Simulation summary

* alpha-quartz SiO2 (space group P3221), C on Si's site next to P on Si's site, charge +1: DFT-r2SCAN Bader charge of O (one atom 4.8 Å from the defect's centre) -1.62 e